Within harmonic transition-state theory on rev-vdW-DF2, the dissociation of adsorbed HCHO into HCO* and H* on Ru(0001) carrying 0.6 p-cymene per nm² (1.59 nm² cell, cymene: p-cymene) (remark: this method missed its lab check on clean surfaces' barriers; any barrier to entering the layer is left out) is found to have a common logarithm of the reaction probability per surface collision from the gas phase at 300 °C, layer blocking not included of 0.0.
the reaction MoH2(EtCp)2* → MoH2(EtCp)* + (EtCp)* on Mo(110) precovered with 1.7 (EtCp) per nm² (in-plane cell area 1.75 nm²) was studied in harmonic transition-state theory on r2SCAN+rVV10//rev-vdW-DF2 (remark: the same calculation in rev-vdW-DF2 missed its lab check on clean surfaces' barriers; only an estimate, as no saddle converged; may be too fast, as any rise to the separated fragments isn't counted), where its common logarithm of the reaction probability per surface collision from the gas phase at 300 °C, layer blocking not included equals 0.0.
Within harmonic transition-state theory on rev-vdW-DF2, CO* decomposition to C* and O* over carbon-covered Rh(211) (5.6 C adatoms per nm²) (in-plane cell area 1.07 nm²) (remark: this method missed its lab check on clean surfaces' barriers; the layer has a lower arrangement that the search missed; the layer rearranges into a lower form than its reference) is found to have a common logarithm of the reaction probability per surface collision from the gas phase at 300 °C, layer blocking not included of -8.6.
scission of surface-bound Ir(CH$_2$CHCH$_2$)$_3$ into surface-bound Ir(CH$_2$CHCH$_2$)$_2$ and CH$_2$CHCH$_2$ on Ir(111) predosed with O to 7.4 atoms/nm² (in-plane cell area 1.61 nm²) was studied in harmonic transition-state theory on r2SCAN+rVV10//rev-vdW-DF2 (remark: the same calculation in rev-vdW-DF2 missed its lab check on clean surfaces' barriers; any barrier to entering the layer is left out; may be too fast, as any rise to the separated fragments isn't counted), where its common logarithm of the reaction probability per surface collision from the gas phase at 300 °C, layer blocking not included equals 0.0.
the reaction AlCl3* → AlCl2* + Cl* on Al-terminated θ-CuAl2(001) precovered with 2.2 acac per nm² (1.83 nm² cell, acac: acetylacetonate) was studied in harmonic transition-state theory on r2SCAN+rVV10//rev-vdW-DF2 (remark: the same calculation in rev-vdW-DF2 missed its lab check on clean surfaces' barriers; the saddle has no imaginary mode on a rigid slab; the surface itself rearranges; counts from the reactant's rearranged layer; the top may be too high, as its layer is in a higher form than the reactant's; may be too fast, as any rise to the separated fragments isn't counted), where its common logarithm of the reaction probability per surface collision from the gas phase at 300 °C, layer blocking not included equals 0.0.
the HCl* → Cl* + H* step on Si-terminated TaSi$_2$(10$\bar{1}$2) carrying a preadsorbed chlorine density of 5.2 per nm² (in-plane cell area 1.53 nm²) was studied in harmonic transition-state theory on r2SCAN+rVV10//rev-vdW-DF2 (remark: the same calculation in rev-vdW-DF2 missed its lab check on clean surfaces' barriers; any barrier to entering the layer is left out), where its common logarithm of the reaction probability per surface collision from the gas phase at 300 °C, layer blocking not included equals -1.5.
Within harmonic transition-state theory on RPBE//rev-vdW-DF2, the surface reaction Si$_2$Cl$_6$(ads) → 2 SiCl$_3$(ads) on Si-terminated C54-TiSi$_2$(111) with 8.8 CH$_3$ per nm² coadsorbed (in-plane cell area 1.36 nm²) (remark: the surface itself rearranges; the layer rearranges into a higher form than its reference, and a lower one may exist; may include a further rebuilding of the surface; only an estimate, as no saddle converged; may be too fast, as any rise to the separated fragments isn't counted) is found to have a common logarithm of the reaction probability per surface collision from the gas phase at 300 °C, layer blocking not included of -68.9.
Si$_2$Cl$_6$* dissociation to SiCl$_2$SiCl$_3$* and Cl* on the Co/Si-terminated CoSi(100) surface at a preadsorbed CH$_2$CHCH$_2$ coverage of 2.6 nm⁻² (in-plane cell area 1.17 nm²) was studied in harmonic transition-state theory on r2SCAN+rVV10//rev-vdW-DF2 (remark: the same calculation in rev-vdW-DF2 missed its lab check on clean surfaces' barriers; the slab's lower magnetic state isn't used; may be too fast, as any rise to the separated fragments isn't counted), where its common logarithm of the reaction probability per surface collision from the gas phase at 300 °C, layer blocking not included equals 0.0.
the SiH$_3$Cl* → SiH$_2$Cl* + H* elementary reaction on Si-terminated PtSi ((011) facet, axes b < a < c) with an F precoverage of 5.1 per nm² (in-plane cell area 1.58 nm²) was studied in harmonic transition-state theory on rev-vdW-DF2 (remark: this method missed its lab check on clean surfaces' barriers; any barrier to entering the layer is left out), where its common logarithm of the reaction probability per surface collision from the gas phase at 300 °C, layer blocking not included equals -6.6.
the reaction Ni(acac)2* → Ni(CH3C(O)CHC(CH2)O)(acac)* + H* on Ni/Si-terminated NiSi(111) precovered with 2.6 N(CH3)2 per nm² (1.54 nm² cell, acac: acetylacetonate) was studied in harmonic transition-state theory on r2SCAN+rVV10//rev-vdW-DF2 (remark: the same calculation in rev-vdW-DF2 missed its lab check on clean surfaces' barriers; a lower path, on which other bonds change too, may exist; only an estimate, as no saddle converged; may be too fast, as any rise to the separated fragments isn't counted), where its common logarithm of the reaction probability per surface collision from the gas phase at 300 °C, layer blocking not included equals -6.3.
the reaction SiH$_2$Cl$_2$* → SiH$_2$Cl* + Cl* on Ni-terminated δ-Ni$_2$Si(100) (axes b < a < c) precovered with 5.7 CO per nm² (in-plane cell area 1.05 nm²) was studied in harmonic transition-state theory on r2SCAN+rVV10//rev-vdW-DF2 (remark: the same calculation in rev-vdW-DF2 missed its lab check on clean surfaces' barriers; the barrier may be too high, as the path starts above the reactants' lowest state; the saddle has no imaginary mode on a rigid slab; the layer rearranges into a higher form than its reference, and a lower one may exist; the barrier may be too low, as DFT didn't follow the whole path), where its common logarithm of the reaction probability per surface collision from the gas phase at 300 °C, layer blocking not included equals -0.6.
Within harmonic transition-state theory on RPBE//rev-vdW-DF2, the reaction Si3H8* → SiH3SiHSiH3* + H* on Si-terminated Mo3Si(110) precovered with 17.0 O per nm² (1.35 nm² cell) (remark: the layer has a lower arrangement that the search missed; the saddle has no imaginary mode on a rigid slab; the surface itself rearranges; counts from the reactant's rearranged layer; the top may be too high, as its layer is in a higher form than the reactant's; the search may have missed a lower arrangement of the layer; may include a further rebuilding of the surface; may be too fast, as any rise to the separated fragments isn't counted) is found to have a common logarithm of the reaction probability per surface collision from the gas phase at 300 °C, layer blocking not included of -24.5.
Within harmonic transition-state theory on RPBE//rev-vdW-DF2, the reaction Al(CH3)2Cl* → Al(CH3)Cl* + CH3* on Al-terminated γ-TiAl(110) precovered with 8.8 Cl per nm² (1.37 nm² cell) (remark: the layer has a lower arrangement that the search missed; the barrier may be far too high, as the path may not begin at the reactant's lowest pose; the saddle has no imaginary mode on a rigid slab; the surface itself rearranges; counts from the reactant's rearranged layer; the top may be too high, as its layer is in a higher form than the reactant's; the search may have missed a lower arrangement of the layer; may include a further rebuilding of the surface; the layer is metastable; the saddle is mainly another motion than the bond's breaking; may be too fast, as any rise to the separated fragments isn't counted) is found to have a common logarithm of the reaction probability per surface collision from the gas phase at 300 °C, layer blocking not included of -39.1.
Within harmonic transition-state theory on rev-vdW-DF2, the elementary step SiF$_4$* → SiF$_3$* + F* on RuSi(110) (CsCl structure, Ru/Si termination) precovered with 12.3 F nm⁻² (in-plane cell area 0.97 nm²) (remark: this method missed its lab check on clean surfaces' barriers; the layer has a lower arrangement that the search missed; the surface itself rearranges; counts from the reactant's rearranged layer; may include a further rebuilding of the surface) is found to have a common logarithm of the reaction probability per surface collision from the gas phase at 300 °C, layer blocking not included of -19.1.
Within harmonic transition-state theory on rev-vdW-DF2, Al(CH$_3$)$_2$Cl* → Al(CH$_3$)Cl* + CH$_3$* on F-precovered (9.8 nm⁻²) Al/Ir-terminated IrAl(110) (in-plane cell area 1.02 nm²) (remark: this method missed its lab check on clean surfaces' barriers; the layer has a lower arrangement that the search missed; the barrier may be too high, as the path starts above the reactants' lowest state; the saddle has no imaginary mode on a rigid slab; the surface itself rearranges; the layer rearranges into a higher form than its reference, and a lower one may exist; the search may have missed a lower arrangement of the layer; may include a further rebuilding of the surface; an earlier saddle may be higher; may be too fast, as any rise to the separated fragments isn't counted; further bonds break past the saddle) is found to have a common logarithm of the reaction probability per surface collision from the gas phase at 300 °C, layer blocking not included of 0.0.
Within harmonic transition-state theory on r2SCAN+rVV10//rev-vdW-DF2, HCl* → Cl* + H* on Si-terminated NbSi$_2$(10$\bar{1}$2) with 13.7 O/nm² precoverage (in-plane cell area 1.53 nm²) (remark: the same calculation in rev-vdW-DF2 missed its lab check on clean surfaces' barriers; the layer has a lower arrangement that the search missed; the surface itself rearranges; counts from the reactant's rearranged layer; the top may be too high, as its layer is in a higher form than the reactant's; may include a further rebuilding of the surface; a lower path, on which other bonds change too, may exist; any barrier to entering the layer is left out; no saddle, as the path falls straight to the products) is found to have a common logarithm of the reaction probability per surface collision from the gas phase at 300 °C, layer blocking not included of -1.7.